Calculated properties

transition-state theory on RPBE//r2SCAN+rVV10 gives the etch step (*O)2Si(OH)2 + HF(g) + HF(g) → (*O)2SiF(OH) + HF(g) + H2O(g) (HF replacing OH, with a second HF as the proton's relay) on hydroxylated α-quartz SiO2(0001) surface with a geminal silanol density of 9.7 OH/nm² (in-plane supercell area: 1.44 nm2) (remark: r2SCAN+rVV10 missed its lab check on barriers) a lg(k/s⁻¹) at 25 °C, reactant already adsorbed of -5.3, a lg(k/s⁻¹) at 250 °C, reactant already adsorbed of 2.0 and a lg(k/s⁻¹) at 600 °C, reactant already adsorbed of 5.9.